DFT results

low-density a-InGaZnO4 model with ρ = 5.53 g·cm⁻³, O atom (neighbours Ga at 1.87 Å (which has 4 O), In at 2.15 Å (5 O), In at 2.19 Å (5 O); 2.86 Å from the defect) at an O vacancy (charge 0; the missing O was bonded to 3 In; nearest metals In at 1.8 Å, In at 2.3 Å, In at 2.3 Å, Ga at 3.6 Å and Zn at 3.6 Å) by LAK with a full core hole on r2SCAN geometries (remark: such values missed their lab check; a learned potential made the glass) => shift of the onset of the O K-edge absorption (relative to the same atom without the defect) -0.28 eV, shift of the centroid of the O K-edge absorption (relative to the same atom without the defect) 0.08 eV
perovskite polymorph of SrSnO3, stress-free, space group Pnma, pseudocubic axes a ≤ b ≤ c by r2SCAN+rVV10 (remark: not checked against measurements; from finite fields, so perhaps 2-3% low) => optical permittivity along a 3.98, optical permittivity along b 3.95, optical permittivity along c 3.95
isolated slab with 6 metal-atom layers built from bulk antipolar Pbca HfO2 in the (100) orientation, indexed on a 10.0 × 5.2 × 5.0 Å cell, with 1 H2O taken up on each face per 26 Å² cell by PBEsol on r2SCAN+rVV10 geometries (remark: the same calculation in r2SCAN+rVV10 missed its lab check) => surface energy (mean of both faces, relative to the crystal and free H2O at 0 K) 0.78 J/m², energy change from the bare film (per H2O taken up, negative if favorable) -1.914 eV
gas-phase dissociative ionization e⁻ + Si(OH)(OtBu) → Si(OtBu) + OH⁺ + 2 e⁻ by B2GP-PLYP-D3(BJ)//ωB97X-D3(BJ) (remark: not checked against measurements) => thermochemical threshold energy at 0 K 18.19 eV
excess Sn atom in non-crystalline Ta36Si14N50, relaxed from the largest voids, mean over sites by r²SCAN (remark: not checked against measurements; a learned potential made the glass; the glass settled further at some sites) => solution energy (against bulk Sn) 1.90 eV
isolated neutral Ca–Sc diatomic system, lowest electronic state found, classical scattering by the repulsive part of the potential, Sc striking Ca at rest, by laboratory energy by scalar-relativistic r2SCAN (remark: not checked against measurements) => nuclear stopping cross section (at 212 eV) 368 eV Å², nuclear stopping cross section (at 637 eV) 625 eV Å², nuclear stopping cross section (at 2122 eV) 1020 eV Å², nuclear stopping cross section (at 6365 eV) 1380 eV Å²
gaseous OsF2, name: osmium difluoride by PBE0-D3(BJ)//ωB97X-D3(BJ) (remark: not checked against measurements) => vertical ionization energy 10.00 eV, adiabatic ionization energy 9.84 eV, vertical electron affinity 2.25 eV, adiabatic electron affinity 2.26 eV, anion vertical detachment energy 2.36 eV
rock salt-type Al0.83Sc0.17N:In (2.08% of cations), stress-free, one quasi-random Al39Sc8InN48 cell by r2SCAN+rVV10 => mean Bader charge of Al 2.53 e, mean Bader charge of Sc 1.90 e, mean Bader charge of In 1.72 e, mean Bader charge of N -2.41 e
C in Fd-3m, interstitial N, in the lowest form on its migration path by r²SCAN (remark: this method missed its lab check) => relaxation volume (charge 0) 10.1 Å³
pre-reactive complex for gas-phase ligand exchange between Ga(CH3)3 and Zn(C2H5)2 to form Ga(C2H5)(CH3)2 and Zn(C2H5)(CH3), singlet by PW6B95-D3(BJ)//ωB97X-D3(BJ) (remark: not checked against measurements) => enthalpy at 298 K relative to the separated reactants -27.6 kJ/mol
BBr2 adsorbed on the Mo (321) facet by rev-vdW-DF2 (remark: some starts fell apart, so it may be short-lived) => net Bader charge on the adsorbate -0.87 e, work function change on adsorption (one adsorbate per 1.11 nm²) 0.01 eV, highest harmonic wavenumber of the adsorbate 520 cm-1
AlN(0001) slab in which three of every four top aluminum atoms carry NH2 and the fourth carries NH3, reaction NH2* + Hacac → acac* + NH3 (Hacac = acetylacetone (enol)), 1.00 nm² cell, gas at 10 Pa by transition-state theory on ωB97M-V//r2SCAN+rVV10 (remark: r2SCAN+rVV10 missed its lab check on sticking probabilities; an upper limit; from a constrained structure, not a true saddle; the polar slab has an unscreened field; with estimated vibrations) => log10 of the net rate per site in s⁻¹, ignoring competing reactions (150 °C) -40.8, log10 of the net rate per site in s⁻¹, ignoring competing reactions (250 °C) -33.0, log10 of the net rate per site in s⁻¹, ignoring competing reactions (350 °C) -27.7, log10 of the net rate per site in s⁻¹, ignoring competing reactions (450 °C) -23.8
InF2I → InFI + F (gas phase) by ωB97M-V//ωB97X-D3(BJ) (remark: not checked against measurements) => bond dissociation energy at 0 K 4.42 eV
first transition state in the aqueous cleavage of the Ge-H bond of Ge(SiH3)2(OH)-H (a cluster model of SiGe) by HF, 3 further explicit waters, etchant at 1 mol/L, associative path; at this point: Ge-F forms and 4 H transfers by ωB97M-V/SMD//B3LYP-D4 => Ge-H Wiberg bond order (bond to the leaving group) 0.94, intrinsic atomic orbital charge on the central Ge 0.50 e, intrinsic atomic orbital charge on the leaving H -0.09 e, Ge-F Wiberg bond order (forming bond) 0.21
heterostructure of monolayer PtS2 on polar monolayer α-In2Se3, 2×2 on √3×√3 cells, rotated by 30°, the polar layer strained to fit, as the polar layer's dipole switches from away from PtS2 to toward it by HSE06 on r2SCAN+rVV10 geometries (remark: not checked against measurements) => change in the mean electrostatic potential at PtS2's atoms relative to the polar layer's 1.341 V
hafnium zirconate in #7, Br_i diffusion, an ordered alloy, path: the lowest for long-range travel along one line, charge +1 by GGA-PBEsol (remark: a rival form or path lies close; not checked against measurements) => lowest principal value of the saddle's elastic dipole less the ground state's orientation average (positive if it expands the crystal) -14.6 eV, middle principal value of the saddle's elastic dipole less the ground state's orientation average (positive if it expands the crystal) -6.2 eV, highest principal value of the saddle's elastic dipole less the ground state's orientation average (positive if it expands the crystal) 15.4 eV